First-principles data

* amorphous Sc2O3, one Ar atom, at one cell's lowest site, centred 2.08 Å from the nearest atom of the undisturbed glass, closest contact Ar to O 2.66 Å: rev-vdW-DF2 on r²SCAN+rVV10 geometries (remark: not checked against measurements; a learned potential made the glass; bonds of the glass change) insertion energy (from the gas phase, negative when bound) 1.23 eV
* reaction Zr(CH3)Cp2Cl* + H* → ZrCp2Cl* + CH4* on Al-terminated D023-ZrAl3(110): harmonic transition-state theory on rev-vdW-DF2 (remark: this method missed its lab check on barriers; a lower minimum lies just before the saddle) log10 of the forward reaction rate per site in s⁻¹ at unit coverages and 200 °C 4.9, log10 of the forward reaction rate per site in s⁻¹ at unit coverages and 300 °C 6.2, log10 of the forward reaction rate per site in s⁻¹ at unit coverages and 400 °C 7.0
* HBr adsorbed on bare tetragonal SrTiO3(001), SrO-ended, coverage 0.83 per nm², intact: r²SCAN+rVV10 (remark: the real surface's reconstruction is left out; at best metastable, as a reacted form is lower in r2SCAN+rVV10) Q$_{Bader}$(adsorbate), net -0.07 e, shift in the local vacuum level above the surface upon adsorption -0.02 eV
* [Cr(C$_{4}$H$_{5}$O$_{6}$)(H$_{2}$O)$_{4}$]²⁺ dissolved in water, octahedral, quartet, ligand bound by 1 alcohol OH and 1 carboxyl O, protonated at alcohol O, carboxyl O and coordinated alcohol O; ligand, in any protonation state: L-tartrate: ωB97M-V/SMD//B3LYP-D4 with no outer waters Wiberg bond order of the Cr–O(carboxyl) bond 0.50, Wiberg bond order of the Cr–OH bond to the ligand's alcohol group 0.35, minimum chromium–water Wiberg bond index 0.32, maximum Cr–OH₂ Wiberg bond index 0.37
* vacancy on the Ga site near the interface of SiO$_{2}$ on both polar surfaces of GaN, in GaN, 0.6 Å from interface 1 (GaN (0001), Ga face, against SiO$_{2}$), 3 N + 1 O neighbours: TASK (remark: one site in one model; a metastable level in HSE06; a nearby site is lower; a lower state of another sort isn't counted; includes a wider rearrangement of the stack; the same calculation in HSE06 missed its lab check) E(-1/-2) − E$_{V}$, with E$_{V}$ of GaN 1.46 eV
* a-InGaZnO (In:Ga:Zn = 5:1:6), O atom (bonded to 2 In and 2 Zn; 3.80 Å from the defect) at interstitial H (charge -1; as H on metal; nearest metals Zn at 1.6 Å, In at 2.0 Å, Zn at 2.4 Å, Zn at 2.6 Å and Zn at 3.2 Å): HSE06 on r²SCAN geometries (remark: such values missed their lab check; a learned potential made the glass; usually not the lowest form at this charge; includes a lasting rearrangement of the glass) C_Q(¹⁷O) 2.72 MHz
* amorphous In-Ga oxide (In:Ga = 3:1), O atom (neighbours Ga at 1.87 Å (which has 4 O), In at 2.19 Å (6 O), In at 2.33 Å (6 O), In at 2.46 Å (7 O)), defect-free, quenched sample 7, 1 eV broadening, energy scale calibrated to ZnO's measured peak: LAK with a full core hole on r²SCAN geometries (remark: not checked against measurements; a learned potential made the glass) cross section at the 1st of 2 maxima in the O K-edge NEXAFS spectrum 1.24 Mb, O K-edge absorption cross section at the 2nd of 2 peaks 1.01 Mb
* disilicon dinitride oxide (Cmc2$_{1}$), complex of a C-on-N substitution and a N-on-O antisite, charge +2, C1 symmetry, local vibrational mode: the 2nd highest of 2, mainly a stretch of Si-N, in a phonon gap: r2SCAN (remark: may lie within the host's longitudinal optical band) fraction of the mode's kinetic energy localized on the defect's N atom 0.46, fraction of the mode's kinetic energy on a Si atom 1.77 Å from the defect's N atom 0.21, fraction of the mode's kinetic energy localized on the defect's C atom 0.05, fraction of the mode's kinetic energy on a Si atom 1.86 Å from the defect's N atom 0.03
* a-InGaZnO (In:Ga:Zn = 3:1:1), O atom (bonded to 4 In; 3.05 Å from the defect) at interstitial H (charge +1; as a hydroxyl; nearest metals In at 2.6 Å, In at 2.6 Å, In at 2.6 Å, Ga at 2.7 Å and In at 2.8 Å): HSE06 on r²SCAN geometries (remark: such values missed their lab check; a learned potential made the glass; includes a lasting rearrangement of the glass) C_Q(¹⁷O) 1.99 MHz
* pseudomorphic Al0.25Ga0.75As on GaAs(001), Al atom (bonded to 1 H at 1.70 Å and 4 As at 2.44 to 2.76 Å; bonded to the added H; 3.9 Å into the Al0.25Ga0.75As from the interface) at interstitial H (charge -1; 4.8 Å into the Al0.25Ga0.75As from the interface) in a stack: HSE06 ΔSCF (remark: atoms' shifts narrowly missed their lab check; one small model of the interface; the alloy is an ordered stand-in; the frozen core made Al's shifts 12% off in test molecules) Al 2p core-level shift relative to the same atom in the defect-free structure -0.74 eV
* Al$_{4}$Sb$_{3}$As (P-43m), W-on-Al substitution, alloy with ordered site occupancies: DD-RSH-CAM (remark: spin-orbit coupling matters here, and is left out; less sure for a partly filled d or f shell; a charge may not be stable) (0/-) defect level above the top of the valence band 1.45 eV, (0/-) defect level below the bottom of the conduction band 0.02 eV
* HfZrO4 (Pc), Si on Hf's site, net spin 0 μB at charge 0 and 1 μB at charge -1, in a metastable form at charge 0: DD-r²SCAN (remark: such values missed their lab check) vertical photoionization energy for electron emission from charge state -1 3.35 eV
* zinc-blende cadmium telluride, Mo-on-Cd substitution, overall spin moment 3 μB when the defect charge is +1, 4 μB when it is 0: DD-r²SCAN (remark: such values missed their lab check) emission FWHM at 0 K for electron capture in charge state +1 0.12 eV, full width at half maximum of the emission band at 0 K for hole capture at charge 0 0.13 eV
* Al$_{2}$O$_{3}$/GaN(0001) interface, O atom (bonded to 3 Al at 1.81 to 1.95 Å; 2.6 Å from the defect's centre; 3.1 Å into the amorphous Al2O3 from the interface at the Ga face (0001) of GaN) at an O vacancy (charge 0; 1.1 Å into the amorphous Al2O3 from the interface at the Ga face (0001) of GaN) in a stack: r²SCAN ΔSCF on HSE06 geometries (remark: atoms' shifts narrowly missed their lab check; one small model of the interface; the glass has partly ordered) O 1s core-level shift relative to the same atom in the defect-free structure 0.09 eV
* P42/nmc-phase ZrO$_{2}$ with 3.12% O-site vacancies left uncompensated, lattice-matched to the (111) plane of the polar phase at +2% biaxial strain, in its own lowest-energy orientation, Zr$_{32}$O$_{62}$ supercell: PBEsol (remark: not checked against measurements; the tetragonal cell has distorted in this method) min(a$_{pc}$, b$_{pc}$, c$_{pc}$) 5.100 angstrom, intermediate pseudocubic lattice parameter 5.101 angstrom, largest of the three pseudocubic cell lengths 5.215 angstrom
* amorphous In-Ga-Zn oxide (In:Ga:Zn = 1:2:1), In atom (bonded to 6 O; 3.86 Å from the defect) at an O vacancy (charge 0; the missing O was bonded to 1 In and 2 Zn; nearest metals Zn at 1.6 Å, In at 1.6 Å, Zn at 1.9 Å, Ga at 3.4 Å and Ga at 3.6 Å): r2SCAN (remark: such values missed their lab check, which had only other elements; a learned potential made the glass) QCC C_Q for In-115 -71 MHz, electric field gradient asymmetry parameter 0.32